Calculated properties

Compound; Symmetry; Theory; Remark; Mean atomic volume [Å³ per atom]
Nb4W2SiGe3; Amm2; LDA; -; 15.6
Sr3PtGa3Ge2; P-62m; MACE-MPA-0 (machine-learned potential); -; 23.7
Zn2HfO4; No. 12; GGA-PBEsol; -; 12.7
TaNb2Ge2; No. 127; PET-MAD-S 1.6 (machine-learned potential); -; 16.6
Zr4PtAg; No. 123; GGA-PBEsol; -; 20.1
iodide of Millon's base (Hg2NI); -; r²SCAN; -; 28.6
TlAt; No. 225; r²SCAN; -; 45.9
SnAg; No. 194; r²SCAN; -; 23.1
Mg2Ag4SnGeSe8; No. 5; r²SCAN; -; 26.6
SrZn3; No. 166; r²SCAN; -; 22.5
MoNb2W5; No. 63; PET-OMat-S (machine-learned potential); -; 16.6
BaPtMnGa; Cm; r²SCAN; -; 24.9
SrFeO6I; No. 149; r²SCAN; not the ground state; 13.9
Cd4TeSe3; P-43m; bond-order (force field); -; 29.1
MgCd3TeSe3; R3m; SCAN; -; 29.4
YTaAl; No. 129; PET-OMAD-S (machine-learned potential); -; 21.8
Zr2RhAu6; No. 12; GGA-PBEsol; -; 17.3
TiTa5NiPt; Pmm2; AM05; -; 16.2
CaAg2Al2; No. 129; HISS; -; 21.0
Cd3HgSeTe3; No. 8; Stillinger-Weber (force field); -; 32.4
BaInAlTe4; No. 125; PET-MAD-S 1.6+D3(BJ) (machine-learned potential); -; 36.9
Al3In9P2Sb10; No. 8; r²SCAN; -; 31.9
Ti6MoCo5; Cmmm; EAM (force field); -; 14.7
Ba2RaAl3Si3H3; R3; r²SCAN; -; 21.6
MgScGaSe4; No. 16; LDA; -; 25.8
Pd5Au; Cmmm; EAM (force field); -; 15.1
V2CuPtPd12; No. 139; HSE06; -; 14.4
LaNi2BiAs; No. 129; GGA-PBEsol; -; 19.0
MoW3Os2Te8; No. 1; GGA-PBEsol; -; 24.7
MnNb2Ge; Ama2; HSEsol; doubtful: a missing or small moment may come from starting with too little spin, or none; 14.5
Cu3AgCd2Si2S4Te4; No. 5; GGA-PBEsol; -; 23.4
Ti2Nb2CN3; No. 123; GGA-PBEsol; -; 10.1